DFT-PBEsol run on perovskite BaZrO3 with 2 Ga for Zr and 1 O vacancy in 8 formula units, lowest arrangement found, stress-free, space group Amm2, pseudocubic axes a ≤ b ≤ c (remark: not checked against measurements; includes local shifts around the defects) finished: average polar displacement of Zr along a = 0.004 Å, mean Zr polar displacement ⟨ub⟩ = 0.004 Å, polar displacement parallel to c averaged over zirconium sites = 0.000 Å, ionic polarisation (point-charge model, formal valences) = 0.5 μC/cm2
DFT (LDA) run on Bi/K co-doped perovskite SrZrO3 (1 Bi_Sr + 1 K_Sr per 8 f.u.), min-energy config. found, stress = 0, SG Pm, axes apc ≤ bpc ≤ cpc (remark: not checked against measurements; functionals give different space groups; includes local shifts around the defects) finished: average polar displacement of Zr along a = 0.000 Å, mean Zr polar displacement ⟨ub⟩ = 0.007 Å, polar displacement parallel to c averaged over zirconium sites = 0.023 Å
r2SCAN+rVV10 run on perovskite BaZrO3 with 1 Zr substituting for Ba and 1 Ba vacancy per 8 formula units, most stable configuration found, relaxed to zero stress, Pmm2, apc ≤ bpc ≤ cpc (remark: not checked against measurements; includes local shifts around the defects) finished: average polar displacement of Zr along a = 0.000 Å, mean Zr polar displacement ⟨ub⟩ = 0.000 Å, polar displacement parallel to c averaged over zirconium sites = 0.171 Å